Computed values

Our DFT code (PBE) gives Rh3Ag/Ir(111) at +1% strain, 150 °C a d-band centre of -1.81 eV, a lowest exchange energy with the second layer of 0.24 eV, a CO adsorption energy of -2.00 eV and a C-O stretch of atop CO of 2012 cm⁻¹. Our DFT code (PBE) predicts that Pt3Sn/Ru/Pt(111) at −1.2% strain, 100 °C has a d-band centre of -2.85 eV, a lowest exchange energy with the second layer of 0.55 eV, a CO adsorption energy of -1.10 eV, a C-O stretch of atop CO of 2057 cm⁻¹ and a CO coverage of 0.25 ML. Our DFT code (PBE) gives a stack of Pt3In on rhenium on rhodium (111) at 50 °C under a strain of +2% a d-band centre of -2.95 eV, a lowest exchange energy with the second layer of 1.24 eV, a CO adsorption energy of -0.981 eV, a M-CO stretch of atop CO of 443 cm⁻¹ and a C-O stretch of atop CO of 2042 cm⁻¹. VASP (RPBE) predicts that palladium (111) held at 200 °C has a d-band centre of -1.54 eV, a lowest exchange energy with the second layer of 0.00 eV, a M-CO stretch of atop CO of 443 cm⁻¹ and a desorption temperature of 502 K. VASP (RPBE) predicts that Rh/Ir(111) at +2% strain has a d-band centre of -1.72 eV, a lowest exchange energy with the second layer of 0.01 eV, a height of OH above the scaling line of -0.11 eV and an overpotential of oxygen reduction of 1.29 V.